Ru grain boundary diffusion along the Σ9 (221)[1-10] symmetric tilt boundary in fcc Ir | RPBE (remark: the same calculation in r2SCAN missed its lab check) | energy penalty for substitutional occupancy by Ru relative to its most stable state there 0.00 eV | ΔE(Ru_Ir–V_Ir) vs. the lowest-energy Ru configuration there 1.31 eV